First-principles data

## TiV3In2C2 (P3m1)
SevenNet-0 (machine-learned potential) results
bulk modulus: 142 GPa

## La3RuPb (Pm-3m)
SOGGA results
bulk modulus: 58 GPa

## Li2NiIn (F-43m), on the lattice of Li2PtIn
PBEsol results
bulk modulus: 44 GPa

## Ag2LiSbS4 (I-42m)
WC results
bulk modulus: 45 GPa

## Li3BiO4 (I-43m), on the lattice of Li3NbO4
PBEsol results
bulk modulus: 133 GPa

## Sc4Pd5In (P4/mmm)
SevenNet-l3i5 (machine-learned potential) results
bulk modulus: 112 GPa

## Pd2In3Bi (Fmm2)
HSE06 results
bulk modulus: 84 GPa

## BaTaO3 (Pm-3m)
r2SCAN results
bulk modulus: 196 GPa

## MnFeCoNi (I-4m2)
PBEsol results
bulk modulus: 244 GPa

## PtPd2Au (P4/mmm)
LDA results
bulk modulus: 237 GPa

## BaLi4GeSi2 (P4/mmm)
PBEsol results
bulk modulus: 31 GPa

## HfRuCl6 (P-31m)
rev-vdW-DF2 results
bulk modulus: 15 GPa